DFT results

| compound | symmetry | method | remark | top zone-centre optical mode [cm^-1] |
|---|---|---|---|---|
| Li2HfI6 | R-3 | rVV10 | without LO-TO splitting | 229 |